Relaxed structures from a DFT study of O on Si's site at the 30° Shockley partial in Si (Fd-3m)

They can include metastable forms and reference structures, such as a clean host or a free molecule. Learned potentials proposed many of the starting structures, and made any amorphous part.

The defect in the perfect supercell (OSi575), relaxed in r2SCAN:
576
Lattice="20.0042 -18.8602 0 20.0042 18.8602 0 0 0 15.3993" pbc="T T T"
Si 17.785 -12.579 -0.001
Si 11.119 -10.216 0
Si 17.79 -10.22 -0.001
Si 13.343 -9.432 0
Si 20.014 -9.431 -0.001
Si 13.341 -7.074 0
Si 20.012 -7.073 0
Si 8.894 -6.285 0.001
Si 15.565 -6.29 0.001
Si 22.234 -6.282 0.001
Si 28.904 -6.139 0.014
Si 8.888 -3.928 0
Si 15.558 -3.932 0.001
Si 22.22 -3.924 0.001
Si 4.44 -3.139 -0.001
Si 11.111 -3.144 0
Si 17.78 -3.145 0.001
Si 24.436 -3.128 0.004
Si 4.442 -0.781 -0.001
Si 11.112 -0.787 0.001
Si 17.781 -0.788 0.001
Si 24.44 -0.772 0.003
Si 6.665 0.005 -0.001
Si 13.337 -0.008 0.001
Si 20.002 0 0.001
Si 26.657 0.025 0.006
Si 13.341 2.348 0.003
Si 6.67 2.363 -0.001
Si 20.005 2.357 0.002
Si 26.665 2.378 0.002
Si 15.565 3.129 0.004
Si 22.226 3.148 0.002
Si 28.892 3.151 0.003
Si 8.902 5.507 -0.001
Si 15.573 5.483 0.007
Si 22.23 5.505 0.001
Si 28.897 5.507 0.002
Si 11.138 6.239 0.014
Si 17.792 6.278 0.002
Si 24.451 6.295 0.001
Si 31.122 6.287 0.001
Si 11.169 8.579 0.037
Si 17.798 8.634 0.001
Si 24.454 8.651 0.001
Si 20.016 9.429 0.001
Si 26.677 9.434 0.001
Si 20.02 11.786 0.004
Si 26.675 11.791 0.001
Si 22.236 12.578 0.003
Si 22.221 14.935 -0.001
Si 28.815 -3.812 0.061
Si 32.26 -6.295 1.76
Si 18.892 -15.72 1.923
Si 18.901 -13.361 1.923
Si 25.57 -13.351 1.922
Si 14.453 -12.579 1.923
Si 21.126 -12.571 1.922
Si 14.455 -10.221 1.924
Si 21.133 -10.213 1.921
Si 27.8 -10.202 1.917
Si 10.008 -9.429 1.926
Si 16.678 -9.435 1.924
Si 23.359 -9.421 1.919
Si 10.006 -7.072 1.926
Si 16.677 -7.077 1.925
Si 23.36 -7.064 1.92
Si 30.033 -7.047 1.88
Si 12.229 -6.288 1.926
Si 18.9 -6.289 1.926
Si 25.587 -6.27 1.916
Si 5.552 -3.924 1.925
Si 12.223 -3.93 1.926
Si 18.891 -3.931 1.926
Si 25.534 -3.913 1.937
Si 32.209 -3.939 1.887
Si 34.434 -3.159 1.909
Si 7.776 -3.14 1.925
Si 14.446 -3.148 1.926
Si 21.111 -3.141 1.927
Si 1.1 -0.786 1.92
Si 7.777 -0.782 1.924
Si 14.447 -0.791 1.927
Si 21.112 -0.784 1.927
Si 34.442 -0.8 1.917
Si 27.76 -0.736 1.945
Si 3.326 0.002 1.922
Si 10 0.002 1.925
Si 16.669 -0.005 1.928
Si 23.331 0.009 1.929
Si 29.997 0.002 1.927
Si 36.664 -0.009 1.92
Si 36.673 2.35 1.922
Si 3.333 2.361 1.923
Si 10.003 2.361 1.925
Si 16.673 2.351 1.93
Si 23.336 2.366 1.927
Si 30.005 2.359 1.926
Si 12.232 3.128 1.933
Si 18.894 3.141 1.927
Si 32.231 3.135 1.921
Si 5.557 3.15 1.923
Si 25.557 3.158 1.929
Si 12.243 5.48 1.94
Si 18.899 5.498 1.928
Si 25.562 5.513 1.927
Si 32.234 5.494 1.923
Si 7.789 6.298 1.921
Si 14.457 6.283 1.923
Si 21.119 6.29 1.927
Si 27.787 6.292 1.927
Si 14.47 8.645 1.923
Si 21.122 8.646 1.927
Si 27.789 8.649 1.927
Si 10.016 9.446 1.904
Si 16.689 9.419 1.926
Si 23.343 9.438 1.926
Si 16.674 11.77 1.923
Si 23.342 11.794 1.928
Si 18.892 12.571 1.919
Si 25.564 12.578 1.927
Si 18.866 14.927 1.913
Si 21.095 15.717 1.918
Si 27.726 -3.076 1.978
Si 20.004 -16.503 3.849
Si 22.227 -15.714 3.849
Si 15.565 -13.364 3.849
Si 22.235 -13.356 3.849
Si 17.789 -12.576 3.849
Si 24.458 -12.567 3.848
Si 11.121 -10.218 3.85
Si 17.793 -10.218 3.848
Si 24.464 -10.209 3.847
Si 13.344 -9.434 3.85
Si 20.018 -9.431 3.848
Si 26.688 -9.421 3.846
Si 13.342 -7.076 3.85
Si 20.019 -7.073 3.849
Si 26.696 -7.063 3.841
Si 22.243 -6.284 3.849
Si 28.923 -6.28 3.831
Si 15.557 -3.935 3.849
Si 28.889 -3.92 3.847
Si 35.549 -3.933 3.841
Si 31.117 -3.159 3.837
Si 4.435 -3.139 3.847
Si 17.778 -3.147 3.85
Si 4.439 -0.782 3.848
Si 31.117 -0.797 3.844
Si 37.778 -0.789 3.847
Si 6.663 0.005 3.849
Si 33.338 -0.009 3.846
Si 40.001 -0.001 3.848
Si 6.668 2.363 3.849
Si 33.341 2.35 3.848
Si 8.892 3.15 3.849
Si 35.564 3.138 3.848
Si 8.896 5.509 3.848
Si 11.118 6.297 3.846
Si 24.45 6.3 3.85
Si 31.125 6.284 3.849
Si 11.118 8.66 3.84
Si 24.454 8.655 3.85
Si 13.342 9.44 3.834
Si 13.334 11.795 3.784
Si 15.555 12.57 3.837
Si 22.223 12.579 3.85
Si 22.212 14.936 3.846
Si 17.768 15.714 3.846
Si 8.894 -6.284 3.851
Si 15.566 -6.292 3.85
Si 8.887 -3.926 3.851
Si 22.217 -3.927 3.855
Si 11.111 -3.142 3.85
Si 24.432 -3.134 3.861
Si 11.111 -0.784 3.85
Si 17.78 -0.79 3.851
Si 24.442 -0.776 3.854
Si 13.336 -0.006 3.854
Si 20 0 3.85
Si 26.657 0.032 3.867
Si 13.34 2.35 3.857
Si 20.005 2.357 3.85
Si 26.666 2.382 3.859
Si 15.56 3.143 3.852
Si 28.896 3.146 3.853
Si 22.225 3.15 3.851
Si 15.563 5.504 3.854
Si 22.23 5.507 3.851
Si 28.9 5.503 3.851
Si 17.787 6.284 3.853
Si 17.791 8.64 3.856
Si 20.01 9.433 3.852
Si 26.678 9.436 3.851
Si 20 11.79 3.85
Si 26.675 11.793 3.852
Si 18.894 -15.718 5.775
Si 18.9 -13.36 5.775
Si 25.568 -13.353 5.775
Si 14.455 -12.578 5.775
Si 21.123 -12.572 5.775
Si 14.457 -10.22 5.775
Si 21.128 -10.214 5.775
Si 27.796 -10.207 5.775
Si 10.01 -9.43 5.775
Si 16.681 -9.435 5.775
Si 23.352 -9.426 5.775
Si 10.007 -7.072 5.775
Si 16.68 -7.077 5.775
Si 23.358 -7.069 5.775
Si 30.018 -7.061 5.775
Si 12.23 -6.288 5.775
Si 18.904 -6.29 5.775
Si 25.585 -6.281 5.775
Si 32.241 -6.29 5.775
Si 5.547 -3.923 5.775
Si 12.223 -3.93 5.775
Si 18.886 -3.933 5.775
Si 25.559 -3.924 5.775
Si 32.222 -3.935 5.775
Si 14.447 -3.151 5.775
Si 34.445 -3.151 5.775
Si 7.773 -3.139 5.775
Si 21.102 -3.142 5.775
Si 27.782 -3.138 5.775
Si 1.104 -0.784 5.775
Si 7.774 -0.781 5.775
Si 14.448 -0.795 5.775
Si 21.109 -0.784 5.775
Si 27.781 -0.778 5.775
Si 34.447 -0.792 5.775
Si 3.328 0.003 5.775
Si 9.999 0.004 5.775
Si 16.668 -0.002 5.775
Si 23.328 0.01 5.775
Si 30.009 -0.01 5.775
Si 36.669 -0.004 5.775
Si 3.334 2.361 5.775
Si 10.001 2.363 5.775
Si 16.672 2.356 5.775
Si 23.335 2.367 5.775
Si 30.01 2.351 5.775
Si 36.675 2.354 5.775
Si 5.558 3.149 5.775
Si 12.224 3.149 5.775
Si 18.894 3.142 5.775
Si 32.232 3.138 5.775
Si 25.552 3.17 5.775
Si 12.225 5.511 5.775
Si 18.899 5.498 5.775
Si 25.56 5.521 5.775
Si 32.235 5.496 5.775
Si 7.787 6.295 5.775
Si 14.447 6.298 5.775
Si 21.119 6.292 5.775
Si 27.788 6.292 5.775
Si 21.123 8.649 5.775
Si 27.79 8.649 5.775
Si 14.446 8.659 5.775
Si 10.014 9.44 5.775
Si 16.672 9.432 5.775
Si 23.342 9.439 5.775
Si 16.659 11.788 5.775
Si 23.336 11.795 5.775
Si 18.884 12.575 5.774
Si 25.56 12.58 5.775
Si 18.88 14.932 5.775
Si 21.104 15.719 5.775
Si 20.004 -16.503 7.701
Si 22.227 -15.714 7.701
Si 15.565 -13.364 7.701
Si 22.235 -13.356 7.701
Si 17.789 -12.576 7.701
Si 24.458 -12.567 7.701
Si 11.121 -10.218 7.7
Si 17.793 -10.218 7.701
Si 24.464 -10.209 7.702
Si 13.344 -9.434 7.7
Si 20.018 -9.431 7.702
Si 26.688 -9.421 7.704
Si 13.342 -7.076 7.699
Si 20.019 -7.073 7.701
Si 26.696 -7.063 7.708
Si 8.894 -6.284 7.698
Si 15.566 -6.292 7.699
Si 22.243 -6.284 7.701
Si 28.923 -6.28 7.718
Si 8.887 -3.926 7.699
Si 15.558 -3.935 7.7
Si 22.217 -3.927 7.694
Si 28.889 -3.92 7.702
Si 35.549 -3.933 7.708
Si 31.117 -3.159 7.713
Si 4.435 -3.139 7.702
Si 11.111 -3.142 7.699
Si 17.778 -3.147 7.699
Si 24.432 -3.134 7.688
Si 4.439 -0.782 7.701
Si 11.111 -0.784 7.699
Si 17.78 -0.79 7.698
Si 24.442 -0.776 7.695
Si 31.117 -0.797 7.705
Si 37.778 -0.789 7.702
Si 6.663 0.005 7.701
Si 13.336 -0.006 7.696
Si 20 0 7.699
Si 26.657 0.032 7.682
Si 33.338 -0.009 7.703
Si 40.001 -0.001 7.701
Si 13.34 2.35 7.692
Si 6.668 2.363 7.701
Si 20.005 2.357 7.699
Si 26.666 2.382 7.691
Si 33.341 2.35 7.702
Si 8.892 3.15 7.701
Si 15.56 3.144 7.697
Si 28.896 3.146 7.697
Si 35.564 3.138 7.701
Si 22.225 3.15 7.699
Si 8.896 5.509 7.702
Si 15.563 5.504 7.696
Si 22.23 5.507 7.698
Si 28.9 5.503 7.698
Si 11.118 6.297 7.704
Si 17.787 6.284 7.697
Si 24.45 6.3 7.7
Si 31.125 6.284 7.7
Si 17.791 8.64 7.693
Si 11.118 8.66 7.709
Si 24.454 8.655 7.699
Si 13.342 9.44 7.715
Si 20.01 9.433 7.698
Si 26.677 9.436 7.699
Si 20 11.79 7.699
Si 26.675 11.793 7.698
Si 15.555 12.57 7.712
Si 22.223 12.579 7.7
Si 22.212 14.936 7.703
Si 17.768 15.714 7.704
Si 13.334 11.795 7.765
Si 18.892 -15.72 9.627
Si 18.901 -13.361 9.627
Si 25.57 -13.351 9.628
Si 14.453 -12.579 9.626
Si 21.126 -12.571 9.628
Si 14.455 -10.221 9.626
Si 21.133 -10.212 9.628
Si 27.8 -10.202 9.632
Si 10.008 -9.429 9.624
Si 16.678 -9.435 9.626
Si 23.359 -9.421 9.63
Si 10.006 -7.072 9.623
Si 16.677 -7.077 9.624
Si 23.36 -7.064 9.629
Si 12.229 -6.288 9.623
Si 18.9 -6.289 9.623
Si 25.587 -6.27 9.633
Si 5.552 -3.924 9.624
Si 12.223 -3.93 9.624
Si 18.891 -3.931 9.623
Si 25.534 -3.913 9.612
Si 34.434 -3.159 9.64
Si 7.776 -3.14 9.624
Si 14.446 -3.148 9.623
Si 21.111 -3.141 9.622
Si 27.726 -3.076 9.572
Si 1.1 -0.786 9.629
Si 7.777 -0.782 9.625
Si 14.447 -0.791 9.622
Si 21.112 -0.784 9.623
Si 34.442 -0.8 9.632
Si 27.76 -0.736 9.604
Si 3.326 0.002 9.627
Si 10 0.003 9.625
Si 16.669 -0.005 9.621
Si 23.331 0.009 9.62
Si 29.997 0.002 9.622
Si 36.664 -0.009 9.629
Si 36.673 2.35 9.628
Si 3.333 2.361 9.627
Si 10.003 2.361 9.625
Si 16.673 2.351 9.619
Si 23.336 2.366 9.622
Si 30.005 2.359 9.623
Si 12.232 3.128 9.617
Si 18.894 3.141 9.623
Si 32.231 3.135 9.628
Si 5.557 3.15 9.627
Si 25.557 3.158 9.621
Si 12.243 5.48 9.609
Si 18.899 5.498 9.621
Si 25.562 5.513 9.622
Si 32.234 5.494 9.627
Si 7.789 6.298 9.629
Si 14.458 6.283 9.626
Si 21.12 6.29 9.623
Si 27.787 6.292 9.622
Si 14.469 8.644 9.627
Si 21.122 8.646 9.622
Si 27.789 8.649 9.623
Si 10.016 9.446 9.645
Si 16.688 9.419 9.623
Si 23.343 9.438 9.623
Si 16.674 11.77 9.626
Si 23.342 11.794 9.621
Si 18.892 12.571 9.629
Si 25.564 12.578 9.623
Si 18.867 14.927 9.637
Si 21.095 15.717 9.631
Si 30.033 -7.047 9.669
Si 32.209 -3.939 9.662
Si 32.26 -6.295 9.79
Si 11.119 -10.216 11.549
Si 13.343 -9.432 11.549
Si 13.341 -7.074 11.549
Si 20.012 -7.073 11.549
Si 8.894 -6.285 11.549
Si 15.565 -6.29 11.549
Si 22.234 -6.282 11.548
Si 28.904 -6.139 11.536
Si 8.888 -3.928 11.549
Si 15.558 -3.932 11.549
Si 22.22 -3.924 11.548
Si 28.815 -3.812 11.488
Si 4.44 -3.139 11.55
Si 11.111 -3.144 11.549
Si 17.78 -3.145 11.548
Si 24.436 -3.128 11.545
Si 11.112 -0.787 11.549
Si 17.781 -0.788 11.548
Si 24.44 -0.772 11.546
Si 13.337 -0.008 11.548
Si 20.002 0 11.548
Si 26.657 0.025 11.544
Si 13.341 2.347 11.546
Si 20.005 2.357 11.548
Si 26.665 2.378 11.547
Si 15.565 3.129 11.545
Si 22.226 3.148 11.548
Si 28.892 3.151 11.546
Si 15.573 5.483 11.543
Si 22.23 5.505 11.548
Si 28.897 5.507 11.548
Si 11.138 6.239 11.536
Si 17.792 6.278 11.548
Si 24.451 6.295 11.548
Si 31.122 6.287 11.549
Si 11.169 8.58 11.512
Si 17.798 8.634 11.549
Si 24.454 8.651 11.548
Si 20.016 9.429 11.548
Si 26.677 9.434 11.548
Si 20.02 11.786 11.544
Si 26.675 11.791 11.548
Si 22.236 12.578 11.547
Si 22.221 14.935 11.55
Si 20.001 -16.507 11.552
Si 22.227 -15.712 11.552
Si 15.563 -13.368 11.552
Si 22.241 -13.352 11.553
Si 17.785 -12.579 11.551
Si 24.468 -12.555 11.554
Si 17.79 -10.221 11.551
Si 24.483 -10.194 11.557
Si 20.014 -9.431 11.55
Si 26.712 -9.391 11.56
Si 26.71 -7.031 11.572
Si 35.513 -3.97 11.575
Si 31.054 -3.129 11.556
Si 4.442 -0.781 11.55
Si 31.101 -0.777 11.557
Si 37.765 -0.804 11.557
Si 6.665 0.005 11.551
Si 33.325 -0.02 11.558
Si 39.992 -0.006 11.555
Si 33.339 2.342 11.556
Si 6.67 2.363 11.551
Si 8.892 3.148 11.552
Si 35.558 3.132 11.552
Si 8.902 5.507 11.551
Si 13.371 9.412 11.573
Si 15.574 12.538 11.571
Si 17.739 15.701 11.567
Si 13.381 11.75 11.786
Si 18.868 -15.747 13.474
Si 18.887 -13.381 13.475
Si 25.605 -13.316 13.474
Si 14.452 -12.576 13.475
Si 21.114 -12.582 13.474
Si 14.454 -10.218 13.474
Si 21.124 -10.22 13.474
Si 27.893 -10.109 13.474
Si 10.007 -9.429 13.474
Si 16.678 -9.433 13.474
Si 23.349 -9.424 13.474
O 30.756 -7.887 13.475
Si 10.005 -7.072 13.474
Si 16.677 -7.075 13.474
Si 23.342 -7.066 13.474
Si 12.229 -6.288 13.474
Si 18.899 -6.287 13.474
Si 25.559 -6.261 13.474
Si 30.255 -6.31 13.475
Si 31.882 -4.246 13.475
Si 5.553 -3.926 13.474
Si 12.224 -3.93 13.474
Si 18.89 -3.93 13.474
Si 25.541 -3.905 13.474
Si 34.233 -3.357 13.474
Si 7.776 -3.142 13.474
Si 14.447 -3.148 13.474
Si 21.11 -3.14 13.474
Si 27.75 -3.097 13.474
Si 34.357 -0.93 13.474
Si 1.111 -0.779 13.474
Si 7.777 -0.785 13.474
Si 14.448 -0.791 13.474
Si 21.112 -0.783 13.474
Si 27.762 -0.749 13.474
Si 36.601 -0.079 13.474
Si 3.336 0.013 13.474
Si 10 -0.002 13.474
Si 16.671 -0.005 13.474
Si 23.332 0.009 13.474
Si 29.99 0.018 13.474
Si 36.641 2.302 13.474
Si 3.348 2.376 13.474
Si 10.004 2.355 13.474
Si 16.674 2.351 13.474
Si 23.336 2.366 13.474
Si 30 2.371 13.474
Si 12.231 3.126 13.474
Si 18.896 3.14 13.474
Si 32.228 3.142 13.474
Si 5.575 3.174 13.474
Si 25.556 3.158 13.474
Si 12.242 5.478 13.474
Si 18.901 5.496 13.474
Si 25.561 5.513 13.474
Si 32.233 5.5 13.474
Si 14.47 6.245 13.474
Si 21.121 6.288 13.474
Si 27.786 6.292 13.474
Si 7.835 6.359 13.474
Si 14.481 8.588 13.474
Si 21.125 8.645 13.474
Si 27.788 8.648 13.474
Si 10.207 9.399 13.475
Si 16.69 9.416 13.474
Si 23.345 9.435 13.474
Si 16.724 11.774 13.474
Si 23.343 11.792 13.474
Si 18.928 12.571 13.474
Si 25.564 12.577 13.474
Si 18.887 14.928 13.474
Si 21.11 15.723 13.474
Si 13.382 11.749 15.163
Si 20.001 -16.507 15.396
Si 22.227 -15.712 15.396
Si 15.563 -13.368 15.397
Si 22.241 -13.352 15.396
Si 24.468 -12.555 15.395
Si 24.483 -10.194 15.392
Si 26.712 -9.391 15.388
Si 26.709 -7.031 15.376
Si 35.513 -3.97 15.373
Si 31.054 -3.129 15.392
Si 31.101 -0.777 15.392
Si 37.765 -0.804 15.392
Si 33.325 -0.02 15.391
Si 39.992 -0.006 15.394
Si 33.339 2.342 15.393
Si 8.892 3.148 15.397
Si 35.558 3.132 15.396
Si 13.371 9.412 15.375
Si 15.574 12.539 15.377
Si 17.739 15.701 15.382
